| formula | case | method | remark | reaction barrier measured from the adsorbed initial state [eV] | transition-state energy minus the sum of the isolated reactant energies [eV] | activation energy of the reverse reaction [eV] |
|---|---|---|---|---|---|---|
| Si(110), with one H on each top Si atom | etch step (*Si)(*SiH)SiCl2 + HCl(g) → (*SiH)SiCl3 + *SiH (HCl breaking the Si-Si back bond; once the site has reacted with 1 HCl), 1.25 nm² cell | RPBE//r²SCAN+rVV10 | r2SCAN+rVV10 missed its lab check on barriers | 1.39 | 1.42 | 3.31 |